Computed values

Calculations on Mn3Co3Sn2 (space group P4mm) (+1.5% uniaxial strain along [100]) with SevenNet-l3i5 (machine-learned potential) (remark: not the ground state) yield an energy relative to the unstrained cell of 0.760 meV/atom and a uniaxial stress, positive in tension of 1.295 GPa.
Calculations on WMoTe4 (space group P-6m2) (-1.5% biaxial strain in the (0001) plane) with rev-vdW-DF2 yield an energy relative to the unstrained cell of 5.617 meV/atom and a mean in-plane stress, positive in tension of -2.384 GPa.
With PET-OMat-S (machine-learned potential), we obtain for Nd2NiO4 (space group I4/mmm) (+2% biaxial strain in the (110) plane, other dimensions held) an energy relative to the unstrained cell of 10.68 meV/atom and a mean in-plane stress, positive in tension of 5.829 GPa.
With EAM (force field), we obtain for Fe3PtNi2 (space group C2/m) (+1% biaxial strain in the (001) plane) an energy relative to the unstrained cell of 0.895 meV/atom and a mean in-plane stress, positive in tension of 1.107 GPa.
Calculations on PbSn4SeTe4 (space group I4/mmm) ((001) biaxial strain, ε = +1%) with MACE-MPA-0 (machine-learned potential) yield an energy relative to the unstrained cell of 2.017 meV/atom and a mean in-plane stress, positive in tension of 0.977 GPa.
Calculations on WMoO6 (space group Fm-3m) ((001) biaxial strain, ε = +3%) with DFT (PBEsol) yield an energy relative to the unstrained cell of 39.31 meV/atom and a mean in-plane stress, positive in tension of 15.33 GPa.
With DFT (PBEsol), we obtain for Ba2TiMoO6 (space group P4/mmm) (-3.6% uniaxial strain along [110], other dimensions held) (remark: doubtful) an energy relative to the unstrained cell of 19.55 meV/atom.
Calculations on MgGeN2 (space group P3m1) ((0001) biaxial strain, ε = -0.5%) with PBE+D3(BJ) yield an energy relative to the unstrained cell of 0.681 meV/atom and a mean in-plane stress, positive in tension of -1.612 GPa.
Calculations on Ga2CS (space group P3m1) ((10-10) biaxial strain, ε = +1.2%) with PET-MAD-S 1.6 (machine-learned potential) yield an energy relative to the unstrained cell of 2.929 meV/atom and a mean in-plane stress, positive in tension of 2.311 GPa.
With r2SCAN+rVV10, we obtain for MoW2O9 (space group Cmmm) (+3% uniaxial strain along [001]) an energy relative to the unstrained cell of 22.30 meV/atom and a uniaxial stress, positive in tension of 15.31 GPa.
Calculations on TiFeCoPt (space group P4mm) (+1% uniaxial strain parallel to [110]) with PET-OMat-S (machine-learned potential) yield an energy relative to the unstrained cell of 0.813 meV/atom and a uniaxial stress, positive in tension of 2.018 GPa.
With DFT (PBEsol), we obtain for Hf2ZrNbO8 (space group P-4m2) ((110)-plane biaxial strain: +1%, cell clamped out of plane) an energy relative to the unstrained cell of 2.716 meV/atom and a mean in-plane stress, positive in tension of 4.483 GPa.
Calculations on YBiV2O8 (space group I-4m2) ((110) biaxial strain, ε = +1.5%) with DFT (PBEsol) yield an energy relative to the unstrained cell of 2.888 meV/atom and a mean in-plane stress, positive in tension of 2.346 GPa.
With PET-OMat-S (machine-learned potential), we obtain for a sheet of Pb2SSe (uniaxial strain of +2% in the sheet plane, transverse to the shortest primitive vector, no Poisson relaxation) an energy relative to the unstrained cell of 1.747 meV/atom and a uniaxial stress, positive in tension of 0.560 N/m.
With SevenNet-l3i5 (machine-learned potential), we obtain for SrCdZnAs2 (space group P3m1) ((0001) biaxial strain, ε = +3%) an energy relative to the unstrained cell of 11.01 meV/atom and a mean in-plane stress, positive in tension of 2.278 GPa.
Calculations on SnSiGe2 (space group P-4m2) (-3% strain along [100], no Poisson relaxation) with PBE+D3(BJ) yield an energy relative to the unstrained cell of 9.141 meV/atom and a uniaxial stress, positive in tension of -3.824 GPa.